Computed values

DFT-r2SCAN gives double perovskite Sr₂CdTeO₆ a heat of formation of -2.17 eV/atom.

DFT-PBE predicts that tetragonal Li₅SbTe (P4/mmm, no. 123) has a heat of formation of -0.79 eV/atom.

PBE0 predicts that Rb2HfF6 (P-3m1) has a heat of formation of -3.58 eV/atom.

r²SCAN+rVV10 gives hexagonal LaHI₂ (P6₃/mmc, no. 194) a heat of formation of -1.51 eV/atom.

DFT-r2SCAN gives orthorhombic K₄Cu₄Fe₃S₈ (I222, no. 23) a heat of formation of -0.87 eV/atom.

DFT-r2SCAN gives orthorhombic KCu₂TaSe₄ (Ama2, no. 40) a heat of formation of -0.86 eV/atom.

DFT-r2SCAN predicts that GdAu4Zn2 (I4/mmm) has a heat of formation of -0.54 eV/atom.

DFT-PBE predicts that pyrite-type copper disulfide has a heat of formation of -0.10 eV/atom.

DFT-r2SCAN gives trigonal NaCaYF₆ (P3, no. 143) a heat of formation of -4.09 eV/atom.

DFT-r2SCAN gives Pa3NbS4 (Pm-3m) a heat of formation of -1.50 eV/atom.

r²SCAN+rVV10 predicts that tetragonal Cs₂PdI₆ (I4/mmm, no. 139) has a heat of formation of -0.92 eV/atom.

r²SCAN+U gives orthorhombic Ag₃Ni₂F₇ (Immm, no. 71) a heat of formation of -1.71 eV/atom.